Simulation summary

compound & symmetry & theory & result \\
\hline
orthorhombic AgInMgTe$_{3}$ & C222$_{1}$ & r²SCAN+rVV10 & incompressibility 42 GPa \\
tetragonal HHf$_{4}$N$_{4}$Ta & I4/m & DFT (PBEsol) & incompressibility 272 GPa \\
rhombohedral GaMg$_{2}$O$_{6}$Sb & R3 & r²SCAN+rVV10 & density 5.42 g/cc; formation energy with respect to competing phases 28 meV atom⁻¹; cohesive energy (E$_{coh}$) 5.01 eV per atom \\
Re2CoOs & Cmcm & DFT (r2SCAN) & incompressibility 381 GPa \\
tetragonal CCoU & P4$_{2}$/mmc & DFT (r2SCAN) & maximum local moment m$_{max}$ 1.81 Bohr magnetons; magnetic polarization J 0.28 T; abs((N_↑ − N_↓)/(N_↑ + N_↓)) at E$_{F}$ 75 %; energetic preference for ferromagnetism over the lowest-lying alternative ordering -56 meV per magnetic atom \\
tetragonal CdMn$_{5}$Sb$_{3}$ & P4/nmm & DFT (r2SCAN) & incompressibility 63 GPa \\
orthorhombic ClO$_{3}$PbV & Pnma & r²SCAN+rVV10 & volume 16 Å3/atom \\
monoclinic As$_{3}$LiO$_{8}$ & C2/c & r²SCAN+rVV10 & volume 9 Å3/atom \\
NaCl-type scandium monoxide & - & DFT (PBEsol) & net magnetization 0.0 μB per atom \\
monoclinic CsNbS$_{4}$Sc$_{2}$(100) & P2/c & r²SCAN+rVV10 & WF 2.3 eV \\
hexagonal C$_{3}$SiTi$_{4}$ & P6$_{3}$/mmc & DFT (r2SCAN) & shear modulus G 161 GPa; Young's modulus of elasticity 384 GPa \\
monoclinic H$_{2}$O$_{2}$PtS$_{2}$Sr$_{2}$ & C2/m & DFT (r2SCAN) & shear modulus G 14 GPa; Young's modulus of elasticity 39 GPa \\